DFT results

NaLi3Pa2Se6 (C2/m) | r²SCAN shifted to the HSE06 gap | refractive index (589 nm, 24° from c): 2.43 | refractive index for 589 nm light polarised at an angle of 44° to the b-axis: 2.50 | RI at 589 nm (vibration direction 44° from a): 2.74
Na(O2)F2 (P-1) | r²SCAN+rVV10 shifted to the HSE06 gap | RI at 589 nm (vibration direction 38° from a): 1.46 | refractive index for 589 nm light polarised at an angle of 49° to the b-axis: 2.03 | refractive index (589 nm, 32° from c): 5.82
Mn2Si2O7 (Cmcm) | r²SCAN+U shifted to the HSE06 gap | refractive index n along [100] at λ = 589 nm: 1.82 | b-axis refractive index at 589 nm: 1.81 | index of refraction along c at a wavelength of 589 nm: 1.92
K2AsBr5 (I4mm) | r²SCAN+rVV10 shifted to the HSE06 gap | ordinary refractive index at 589 nm: 2.19 | index of refraction along c at a wavelength of 589 nm: 1.87
Pm2ScRhO6 (P21/c) | r²SCAN shifted to the HSE06 gap | refractive index along c* at a wavelength of 589 nm: 2.21 | refractive index n along [100] at λ = 589 nm: 2.23 | b-axis refractive index at 589 nm: 2.26
HgInSeBr (P3m1) | r²SCAN+rVV10 shifted to the HSE06 gap | ordinary refractive index at 589 nm: 2.68 | index of refraction along c at a wavelength of 589 nm: 3.13
Gd3CdAlS7 (P6_3) | r²SCAN shifted to the HSE06 gap | ordinary refractive index at 589 nm: 2.63 | index of refraction along c at a wavelength of 589 nm: 2.65
Na4CoIr3S8 (R-3m) | r²SCAN shifted to the HSE06 gap | ordinary refractive index at 589 nm: 3.52 | index of refraction along c at a wavelength of 589 nm: 2.63
MgZn3S4 (Pm) | r²SCAN shifted to the HSE06 gap | index of refraction along c at a wavelength of 589 nm: 2.27 | b-axis refractive index at 589 nm: 2.28 | refractive index n along [100] at λ = 589 nm: 2.28
Fe4OF6 (P-1) | r²SCAN+U shifted to the HSE06 gap | refractive index (589 nm, 40° from c): 1.67 | RI at 589 nm (vibration direction 38° from a): 1.68 | RI at 589 nm (vibration direction 52° from a): 1.69
Rb2ErInI6 (R-3) | r²SCAN+rVV10 shifted to the HSE06 gap | ordinary refractive index at 589 nm: 2.14 | index of refraction along c at a wavelength of 589 nm: 2.08
MgGa2SiN4 (I-42m) | r²SCAN shifted to the HSE06 gap | ordinary refractive index at 589 nm: 2.15 | index of refraction along c at a wavelength of 589 nm: 2.17